First-principles data

Within GGA-PBEsol, Zr₂AlC MAX phase in P6₃/mmc is found to have a N(E) within ~0.2 eV of E_F of 0.339 states/eV per atom.
WMoN2 in Pmm2 (+0.75% uniaxial strain along [100]) was studied in PET-OMAD-S (machine-learned potential), where its E_strain equals 0.566 meV/atom and its σ (uniaxial, tension positive) equals 2.385 GPa.
Ba₂NF in P3̄m1 (+1.5% (0001) biaxial strain) was studied in GLLB-SC (remark: doubtful), where its directionally averaged hole effective mass (harmonic mean) equals 3.513 m_e.
Within GGA-PBE, Ga₃SbN₄ in P4̄3m is found to have a ΔE_f of -0.03 eV per atom.